DFT results

When a Si atom (bonded to 1 H at 1.48 Å, 2 Si at 2.37 to 2.40 Å and 1 Ge at 2.39 Å; 0.8 Å into the Si0.5Ge0.5 from the interface) in a stack of film of SiO2 on (001) Si0.5Ge0.5 fully strained to Si is calculated with HSE06 (remark: one small model of the interface; the alloy is an ordered stand-in), the q_IAO(Si) in the ground state is 0.12 e. When an O atom (bonded to 4 In; 3.45 Å from the defect) at interstitial H (charge -1; as a hydroxyl; nearest metals In at 2.8 Å, In at 2.8 Å, In at 2.9 Å, In at 3.0 Å and In at 3.1 Å) in amorphous In-Ga-Zn oxide (In:Ga:Zn = 2:1:1) is calculated with HSE06 on r2SCAN geometries (remark: such values missed their lab check; a learned potential made the glass; it may ionize in a larger cell; metals trap two of the electrons, and in HSE06 such forms are almost never as stable as charge +1; includes a lasting rearrangement of the glass), the C_Q(¹⁷O) is -2.12 MHz. When adsorbed HF on bare Pd(111) (coverage 0.95 per nm², intact) is calculated with vdW-DF2 (remark: the same calculation in r2SCAN+rVV10 missed its lab check), the electronic adsorption energy ΔE_ads, exothermic negative is -0.17 eV. When gaseous NiPr (name: isopropylnitrene) is calculated with ωB97M-V//ωB97X-D3(BJ) (remark: not checked against measurements), the VIE is 10.21 eV, the adiabatic ionization energy (rearranged cation) is 6.38 eV, the vertical EA is 0.07 eV and the vertical detachment energy (VDE) of the anion is 0.29 eV. When a single Ru adatom on one layer of pseudomorphic Ni on Cu(100) is calculated with r2SCAN+rVV10 (remark: not checked against measurements; the adatom is metastable, as it's lower once it enters or rearranges the surface; the added element's arrangement is assumed), the lowest-barrier direction's hop activation energy is 0.991 eV and the exchange diffusion barrier with a surface atom is 0.709 eV. We ran rev-vdW-DF2 on the reaction RuO3(OH)* + H* → RuO3* + H2O* on Ru(0001) (remark: this method puts whole depositions too far uphill) and found that its ΔEr (each adsorbed species calculated separately) is 0.14 eV. When the Σ97 (5 5 12)[1-10] symmetric tilt grain boundary in bcc W is calculated with r2SCAN (remark: not checked against measurements), the work of separation, W_sep is 5.65 J m⁻². We ran r2SCAN on polar orthorhombic (Pca21) HfO2 with La on 12.5% of the cation sites, Ce on 6.25% of the cation sites and compensating vacancies on 3.12% of the O sites (stress-free, one quasi-random Hf26La4Ce2O62 cell) (remark: not checked against measurements; the polar phase is strongly distorted) and found that its VRH bulk modulus is 194 GPa and its VRH shear modulus is 88 GPa. When the gas-phase reaction Sc2(N(CH3)2)6 → 2 Sc(N(CH3)2)3 is calculated with ωB97M-V//PBE0-D3(BJ) (remark: not checked against measurements), the enthalpy change of dissociation at 298 K is 254.1 kJ/mol. We ran rev-vdW-DF2 on the reaction ScCpCl* → Sc(Cp)* + Cl* on Sc/Si-terminated ScSi(010) (axes c < a < b) (remark: this method puts whole depositions too far uphill; the program warned about an electronic state) and found that its ΔEr (each adsorbed species calculated separately) is 0.78 eV. We ran CCSD(T)//ωB97X-D3(BJ) on HfF3(OH)(g) dissociating to HfF3(g) and OH(g) (remark: not checked against measurements) and found that its BDE at 0 K is 5.82 eV. When the etch step *NbOCl + *Cl → NbOCl2(g) (the Nb is an adatom, and takes Cl from the terrace) on Nb(110) at a terrace loading of 0.8 Cl/nm² (1.23 nm² cell) is calculated with rev-vdW-DF2//r2SCAN+rVV10 (remark: not checked against measurements), the surface reaction energy before product desorption is 0.27 eV. When the gas-phase reaction W(OtBu)6 + NH3 → W(NH2)(OtBu)5 + tBuOH is calculated with PBE0-D3(BJ) (remark: not checked against measurements; the barrier from the reactants' complex may be much higher), the HTS − ΣH(separated reactants) at 298 K, one step is 187.7 kJ/mol and the activation entropy at 298 K and 1 bar for a single step, relative to separated reactants is -194 J/(mol K). We ran LAK + Boltzmann transport with a constant relaxation time on the Lu-Tl compound Lu5Tl3 (P6_3/mcm, no. 193) (r2SCAN structure) (remark: the same calculation in r2SCAN missed its lab check on Hall coefficients for a constant mean free path; the mean Hall coefficient's sign depends on the scattering that is assumed) and found that its ordinary Hall coefficient R0 at 295 K in a weak field parallel to a (negative for electron-like carriers) is -7.84 ×10⁻¹⁰ m³/C, its weak-field ordinary Hall constant at 295 K for a c-axis field (positive if hole-like) is 0.550 ×10⁻¹⁰ m³/C and its ordinary Hall effect (OHE) coefficient averaged over orientations at 295 K (weak field, negative for electrons) is -5.04 ×10⁻¹⁰ m³/C. When a full inhibitor layer of trimethoxy(phenyl)silane (bound by SiPh(OMe)3 + H* → SiC8H11O2* + CH4O) on amorphous SiO2 with 4.1 OH per 100 Å² of surface (1.45 nm² cell, 2.1 molecules per nm²) is calculated with ωB97M-V//r2SCAN+rVV10 (remark: r2SCAN+rVV10 missed its lab check on layers' densities and losses; one patch of a glass that a learned potential made; the slab has a lower form; this layer may not form), the average energy change of the reaction per molecule is -0.89 eV and the ΔEr of re-attaching the weakest-held molecule is -1.07 eV. We ran ωB97X-D3(BJ) on gaseous ZrF2(OH)⁺ (singlet, cation of: difluoro(hydroxo)zirconium) and found that its distance from the zirconium centre to a ligand fluorine atom is 1.855 Å, its distance between Zr and O is 1.847 Å, its F–Zr–F angle is 112 ° and its F–Zr–O valence angle is 112 °.